Q: What does GGA-PBEsol give for covellite CuS (P63/mmc)?
A: The net magnetic moment μ is 0.00 Bohr magnetons per atom.

Task: estimate the r²SCAN result for monoclinic NiTeO₄ (P2/c).
Answer: net magnetic moment μ 0.00 Bohr magnetons per atom

Task: estimate the GGA-PBE result for tetragonal MgBe₂B₂N₄ (P4/m).
Answer: net magnetic moment μ 0.00 Bohr magnetons per atom

Q: What does HSE give for hexagonal NaBeP (P6₃/mmc)?
A: The net magnetic moment μ is 0.00 Bohr magnetons per atom.

Q: What does r2SCAN+rVV10 give for Ba2Sr2As2Te (R-3m)?
A: The net magnetic moment μ is 0.00 Bohr magnetons per atom.

Q: What does r²SCAN give for OsAl3 (P63/mmc)?
A: The net magnetic moment μ is 0.00 Bohr magnetons per atom.

Q: What does r²SCAN give for LiMnSb (P4222)?
A: The net magnetic moment μ is 0.00 Bohr magnetons per atom.

Q: What does GGA-PBE give for rhombohedral KLi₆BiO₆ (R3̄m)?
A: The net magnetic moment μ is 0.00 Bohr magnetons per atom.

Q: What does r2SCAN+U give for rhombohedral CsCrF₆ (R3̄m) (remark: the magnetic order is undecided)?
A: The net magnetic moment μ is 0.12 Bohr magnetons per atom.

Q: What does r²SCAN give for tetragonal Li₄Pd (I4/m)?
A: The net magnetic moment μ is 0.00 Bohr magnetons per atom.

Task: estimate the r²SCAN result for orthorhombic Cs₃PO₃S (Pnma).
Answer: net magnetic moment μ 0.00 Bohr magnetons per atom

Q: What does r²SCAN give for monoclinic KCu₂NbS₄ (P2)?
A: The net magnetic moment μ is 0.00 Bohr magnetons per atom.

Q: What does r2SCAN+U give for orthorhombic BaY₂CoO₅ (Immm)?
A: The net magnetic moment μ is 0.00 Bohr magnetons per atom.

Task: estimate the r²SCAN result for Lu3Os (Pnma).
Answer: net magnetic moment μ 0.00 Bohr magnetons per atom

Q: What does r²SCAN give for rhombohedral CaTiO₃ (R3̄)?
A: The net magnetic moment μ is 0.00 Bohr magnetons per atom.

Task: estimate the r2SCAN+rVV10 result for tetragonal Na₂Se (P4/nmm).
Answer: net magnetic moment μ 0.00 Bohr magnetons per atom